First-principles data

With GGA-PBE, we obtain for Ag2F9 [P2/m] a calculated bandgap of 0.0 eV.